rVV10 predicts that C₂₂H₁₄N₂O₂S (C2/c, monoclinic) (under biaxial strain of -0.8% in the (100) plane) has an E_strained − E_unstrained of 0.121 meV per atom and an average in-plane normal stress (+ tensile, − compressive) of -0.186 GPa.

MACE-MPA-0 (machine-learned potential) gives PdIr₄Nb₅ (P4/mmm, tetragonal) (+1% [001] uniaxial strain) an E_strained − E_unstrained of 1.537 meV per atom and a σ (uniaxial, tension positive) of 3.009 GPa.

PET-OMat-S (machine-learned potential) gives WO3 (P-421m) (-0.8% uniaxial strain along [001]) (remark: doubtful) an E_strained − E_unstrained of 1.776 meV per atom and a σ (uniaxial, tension positive) of -4.795 GPa.

SevenNet-l3i5 (machine-learned potential) predicts that PbSb₂O₆ (lead metaantimonate) (P3̄1m, trigonal) (+0.75% [11̄00] uniaxial strain) has an E_strained − E_unstrained of 0.365 meV per atom and a σ (uniaxial, tension positive) of 1.025 GPa.

rigid-ion Morse (force field) gives kyanite (Al2SiO5) (P-1) (-1% biaxial strain in the (001) plane) (remark: doubtful: a label or description may not fit the structure that was computed) an E_strained − E_unstrained of 2.026 meV per atom and an average in-plane normal stress (+ tensile, − compressive) of -3.634 GPa.

r²SCAN+D3(BJ) gives C₁₀H₁₀O₂S₂ (C2/c, monoclinic) (under biaxial strain of +0.75% in the (010) plane) an E_strained − E_unstrained of 0.104 meV per atom and an average in-plane normal stress (+ tensile, − compressive) of 0.234 GPa.

PET-OMat-S (machine-learned potential) predicts that Ag₃RhLa₄ (Pmm2, orthorhombic) (under biaxial strain of -0.75% in the (100) plane) has an E_strained − E_unstrained of 0.490 meV per atom and an average in-plane normal stress (+ tensile, − compressive) of -0.393 GPa.

MACE-MPA-0+D3(BJ) (machine-learned potential) gives ZnAl₂Se₄ (zinc aluminum selenide) (R3̄m, rhombohedral) (under biaxial strain of +3% in the (0001) plane) an E_strained − E_unstrained of 14.70 meV per atom and an average in-plane normal stress (+ tensile, − compressive) of 3.243 GPa.

SevenNet-0 (machine-learned potential) predicts that Ni₃Pt₄CoSi₄ (Pm, monoclinic) (under biaxial strain of -3% in the (001) plane) has an E_strained − E_unstrained of 11.62 meV per atom and an average in-plane normal stress (+ tensile, − compressive) of -4.256 GPa.

PET-OMAD-S (machine-learned potential) gives MoV₂O₈ (Cmm2, orthorhombic) (+2% equibiaxial strain in (010), other strain components zero) an E_strained − E_unstrained of 6.262 meV per atom and an average in-plane normal stress (+ tensile, − compressive) of 3.723 GPa.

SevenNet-0 (machine-learned potential) gives NaNbO₃ (sodium metaniobate) (P4mm, tetragonal) ([001], [110] shear strain component = +3.6%) an E_strained − E_unstrained of 2.227 meV per atom and a shear stress of 1.556 GPa.

CHGNet 0.3.0 (machine-learned potential) gives Ga₃Al₃Rh₄Ir₂ (Pmmm, orthorhombic) (+2.4% [100] uniaxial strain) an E_strained − E_unstrained of 1.125 meV per atom and a σ (uniaxial, tension positive) of 0.900 GPa.

r2SCAN meta-GGA predicts that Sb₂Te₃ (diantimony tritelluride) (R3̄c, rhombohedral) (-1% [11̄00] uniaxial strain) has an E_strained − E_unstrained of -15.79 meV per atom and a σ (uniaxial, tension positive) of 0.343 GPa.

PET-OMat-S (machine-learned potential) gives Be5Fe (F-43m) (+1.5% uniaxial strain along [001]) an E_strained − E_unstrained of 1.026 meV per atom and a σ (uniaxial, tension positive) of 2.651 GPa.

SevenNet-l3i5 (machine-learned potential) gives Mo₂TiHfO₁₀ (P1̄, triclinic) (+0.8% [001] uniaxial strain) an E_strained − E_unstrained of 0.662 meV per atom and a σ (uniaxial, tension positive) of 1.615 GPa.

PET-OMAD-S (machine-learned potential) gives WAs₂ (tungsten diarsenide) (C2/m, monoclinic) (under biaxial strain of +0.8% in the (001) plane) an E_strained − E_unstrained of 1.514 meV per atom and an average in-plane normal stress (+ tensile, − compressive) of 1.801 GPa.

DFT (PBEsol) gives Hg₃MgSe₃Te (P3m1, trigonal) (under biaxial strain of +3% in the (112̄0) plane) an E_strained − E_unstrained of 10.46 meV per atom and an average in-plane normal stress (+ tensile, − compressive) of 1.945 GPa.

MACE-MPA-0 (machine-learned potential) predicts that ZnAgSc₂ (Pmma, orthorhombic) (under biaxial strain of +1% in the (001) plane) has an E_strained − E_unstrained of 1.685 meV per atom and an average in-plane normal stress (+ tensile, − compressive) of 1.350 GPa.

MACE-MPA-0 (machine-learned potential) gives HfIn₂Br₂I₄ (C2/m, monoclinic) (under biaxial strain of +1.5% in the (100) plane) an E_strained − E_unstrained of 0.789 meV per atom and an average in-plane normal stress (+ tensile, − compressive) of 0.183 GPa.

HSE06 hybrid DFT gives AuAgS4 (P2/c) (+3% biaxial strain in the (001) plane, other dimensions held) (remark: doubtful: two programs disagree under PBEsol) an E_strained − E_unstrained of 8.227 meV per atom.

MACE-MPA-0 (machine-learned potential) predicts that La2TiGeO7 (Cmc21) (+3% shear strain between [001] and [100]) has an E_strained − E_unstrained of 3.478 meV per atom and a shear stress of 2.863 GPa.

SevenNet-0 (machine-learned potential) predicts that NiMn₇ (Pmmm, orthorhombic) (+4.5% equibiaxial strain in (001), other strain components zero) has an E_strained − E_unstrained of 58.10 meV per atom and an average in-plane normal stress (+ tensile, − compressive) of 17.17 GPa.

r²SCAN+rVV10 gives C₁₄H₁₂N₂O₄ (P1̄, triclinic) (under biaxial strain of +1.6% in the (001) plane) an E_strained − E_unstrained of 0.208 meV per atom and an average in-plane normal stress (+ tensile, − compressive) of 0.233 GPa.

PET-OMat-S (machine-learned potential) predicts that Ni₂Np (R3̄m, rhombohedral) (+0.5% [0001] uniaxial strain) has an E_strained − E_unstrained of 4.105 meV per atom and a σ (uniaxial, tension positive) of 0.163 GPa.

DFT (PBEsol) predicts that GaAl2P3 (P3m1) (+0.8% uniaxial strain along [0001]) has an E_strained − E_unstrained of 0.578 meV per atom and a σ (uniaxial, tension positive) of 1.196 GPa.

DFT (PBEsol) predicts that V₅Se₄ (I4/m, tetragonal) (under biaxial strain of +1.5% in the (001) plane) has an E_strained − E_unstrained of 5.263 meV per atom and an average in-plane normal stress (+ tensile, − compressive) of 3.744 GPa.

PET-OMAD-S (machine-learned potential) gives spinel trisilicon tetranitride (+0.8% [110] uniaxial strain) an E_strained − E_unstrained of 1.003 meV per atom and a σ (uniaxial, tension positive) of 4.794 GPa.

r2SCAN meta-GGA predicts that TiV2NiSi2 (R-3m) (-3% biaxial strain in the (0001) plane) has an E_strained − E_unstrained of 14.35 meV per atom and an average in-plane normal stress (+ tensile, − compressive) of -4.613 GPa.

DFT (PBEsol) gives Ga₂Sc₃Na₃N₆ (P6̄, hexagonal) (under biaxial strain of +1.6% in the (0001) plane) an E_strained − E_unstrained of 3.174 meV per atom and an average in-plane normal stress (+ tensile, − compressive) of 2.410 GPa.

r2SCAN meta-GGA predicts that Mg₂FeH₆ (dimagnesium iron hexahydride) (Fm3̄m, cubic) ([110], [001] shear strain component = +6.75%) has an E_strained − E_unstrained of 6.527 meV per atom and a shear stress of 4.339 GPa.

PET-MAD-S 1.6 (machine-learned potential) predicts that ferroelectric LiNbO3 (R3c) (+2.25% shear strain between [0001] and [11-20]) has an E_strained − E_unstrained of 0.859 meV per atom and a shear stress of 1.198 GPa.

HSE06 hybrid DFT gives TiNbN2 (P4/mmm) (-0.8% biaxial strain in the (001) plane) (remark: doubtful) an E_strained − E_unstrained of 3.730 meV per atom.